| formula | case | method | remark | result |
|---|---|---|---|---|
| combined attack of HF(aq) and H3O⁺(aq) that cleaves the Si–N bond in silicon nitride modeled as the cluster Si(OH)3-NHSiF3 | associative mechanism, not the lowest pathway located, 3 additional explicit waters, preformed etchant complex at 1 mol/L | LC-ωPBE-D3(BJ)/SMD//B3LYP-D4 | this method missed its lab check; ωB97M-V's Si-N barriers are far below those from measured etch rates | ΔG‡ at 25 °C (maximum rise in G from the reactants or any prior minimum) 62.9 kJ mol⁻¹ |
| aqueous cleavage of the B-O bond of [B(OH)F2-OSiH3]⁻ (a cluster model of borosilicate glass) by F⁻ | 3 additional explicit water molecules, 1 M etchant, dissociative pathway | ωB97M-V/SMD//B3LYP-D4 | this method missed its lab check; continuum solvation is poor at so high a charge | ΔG‡ at 25 °C (maximum rise in G from the reactants or any prior minimum) 130.9 kJ mol⁻¹; log10 k (Eyring, per bond, k in s⁻¹, 25 °C, 1 M etchant) -10.1; log10 k_Eyring (second order, per bond, k in L mol⁻¹ s⁻¹, dilute limit, 25 °C) -10.1 |
| aqueous cleavage of the Hf-O bond of Hf(OH)3-OTi(OH)3 (a cluster model of doped or mixed HfO2) by OH⁻ | 3 more waters included explicitly, 1 mol dm⁻³ etchant, proceeds by hydrolysis | LC-ωPBE-D3(BJ)/SMD//B3LYP-D4 | this method missed its lab check; the metal has fewer neighbors than in many solids, so may react far more easily than its film; the metal may hold too few waters; ωB97M-V's barriers on metals are below measured ones; forms with a further bridge, which can be much lower, were left out | ΔG‡ at 25 °C (maximum rise in G from the reactants or any prior minimum) 69.2 kJ mol⁻¹; log10 k (Eyring, per bond, k in s⁻¹, 25 °C, 1 M etchant) 0.7 |
| neutral Si–O bond hydrolysis in Si(OSiH3)F2–OSiH3 (SiO2 cluster model) in water | 3 additional explicit water molecules, pure water, associative pathway, not the lowest one found | LC-ωPBE-D3(BJ)/SMD//B3LYP-D4 | this method missed its lab check | ΔG‡ at 25 °C (maximum rise in G from the reactants or any prior minimum) 43.6 kJ mol⁻¹ |
| Si–Ge bond cleavage in SiH2(GeH3)-GeH3 (a cluster model of SiGe) by HF together with H3O⁺ in aqueous solution | direct reaction with 1 M pre-associated etchant without forming an adduct, 3 extra explicit solvent waters | ωB97M-V/C-PCM//B3LYP-D4 | this method missed its lab check; ωB97M-V's barriers for Ge and SiGe are far above those from measured etch rates | ΔG‡ at 25 °C (maximum rise in G from the reactants or any prior minimum) 157.1 kJ mol⁻¹; log10 of the Eyring rate constant per bond (s⁻¹) at 25 °C and 1 M preassociated etchant -14.7 |
| oxidative reaction of H2O2 with the Si–H bond of Si(GeH3)F2–H (a molecular model of SiGe) in aqueous medium | 1 M etchant, +3 explicit H2O, multi-step oxidation | ωB97M-V/SMD//B3LYP-D4 | this method missed its lab check; probably too high, as this functional overestimates saddles with a long O-O bond | ΔG‡ at 25 °C (maximum rise in G from the reactants or any prior minimum) 95.7 kJ mol⁻¹; log10 k (Eyring, per bond, k in s⁻¹, 25 °C, 1 M etchant) -4.0; log10 k_Eyring (second order, per bond, k in L mol⁻¹ s⁻¹, dilute limit, 25 °C) -4.0 |
| aqueous cleavage of the P-O bond of [PH(O)2-OPH(O)2]²⁻ by water | associative mechanism, in pure water, 3 extra water molecules treated explicitly | DLPNO-CCSD(T)/CBS//B3LYP-D4 plus ωB97M-V/SMD solvation | this method missed its lab check; continuum solvation is poor at so high a charge | ΔG‡ at 25 °C (maximum rise in G from the reactants or any prior minimum) 134.4 kJ mol⁻¹; log₁₀(k_TST/s⁻¹) per bond (pure H₂O, 25 °C) -10.7 |
| combined attack of HF(aq) and H3O⁺(aq) that cleaves the Si–N bond in silicon nitride modeled as the cluster Si(NH2)3-NHSi(OH)3 | associative route in 1 M pre-associated etchant with 3 extra explicit solvent waters | LC-ωPBE-D3(BJ)/SMD//B3LYP-D4 | this method missed its lab check; probably overstates the barrier, as another protonated group would leave first; another path, with a much lower barrier, may be taken instead; ωB97M-V's Si-N barriers are far below those from measured etch rates | ΔG‡ at 25 °C (maximum rise in G from the reactants or any prior minimum) 67.1 kJ mol⁻¹; log10 of the Eyring rate constant per bond (s⁻¹) at 25 °C and 1 M preassociated etchant 1.0 |
| cleavage of the Ge–O bond by HCl in water for the Ge(OH)3-OGe(OH)3 cluster model of GeO2 | associative route in 1 M pre-associated etchant with 3 extra explicit solvent waters | r2SCAN-D4/SMD//B3LYP-D4 | this method missed its lab check | ΔG‡ at 25 °C (maximum rise in G from the reactants or any prior minimum) 24.4 kJ mol⁻¹; log10 of the Eyring rate constant per bond (s⁻¹) at 25 °C and 1 M preassociated etchant 8.5 |
| neutral Si–N bond hydrolysis in Si(OH)3–NHSi(CH3)3 (SiCN cluster model) in water | associative mechanism, in pure water, 3 extra water molecules treated explicitly | LC-ωPBE-D3(BJ)/SMD//B3LYP-D4 | this method missed its lab check; ωB97M-V's Si-N barriers are far below those from measured etch rates | ΔG‡ at 25 °C (maximum rise in G from the reactants or any prior minimum) 81.5 kJ mol⁻¹; log₁₀(k_TST/s⁻¹) per bond (pure H₂O, 25 °C) -1.5 |
| oxidative reaction of H2O2 with the Si–H bond of Si(GeH3)(SiH3)(OH)–H (a molecular model of SiGe) in aqueous medium | 1 M etchant, +3 explicit H2O, multi-step oxidation | LC-ωPBE-D3(BJ)/SMD//B3LYP-D4 | this method missed its lab check | ΔG‡ at 25 °C (maximum rise in G from the reactants or any prior minimum) 145.1 kJ mol⁻¹; log10 k (Eyring, per bond, k in s⁻¹, 25 °C, 1 M etchant) -12.6 |
| HF-facilitated splitting of the Si–N linkage of Si(NHSiH3)2F-NHSiH3 (a molecular model of silicon nitride) by water in aqueous media | extra explicit waters: 3, etchant: 1 M, mechanism: associative | ωB97M-V/SMD//B3LYP-D4 | this method missed its lab check; ωB97M-V's Si-N barriers are far below those from measured etch rates | activation free energy at 25 °C (largest rise from the reactants or any earlier minimum, on or off the pathway) 64.7 kJ mol⁻¹; log10 k (Eyring, per bond, k in s⁻¹, 25 °C, 1 M etchant) 1.5; log10 k_Eyring (second order, per bond, k in L mol⁻¹ s⁻¹, dilute limit, 25 °C) 2.5 |